Formula, Symmetry, Functional, Remark, Maximum zone-center phonon frequency (no LO-TO splitting) [1/cm]
NiHfO3, R-3, r²SCAN+U, without LO-TO splitting, 679